DFT results

Crystal & Space group & Case & Theory & Remark & net spin magnetisation per cell [Bohr magnetons] & Largest on-site spin moment [Bohr magnetons] \\
\hline
GaAl$_6$P$_6$As & R3m & neutral vacant P site (VP) (site 2 of 6), 42-atom supercell & optB86b-vdW & doubtful & 0.366 & 0.043 \\
M'-YTaO4 & P2/c & Mn substituting for Ta, 1 in 4 & r2SCAN+rVV10 & - & 2 & 1.788 \\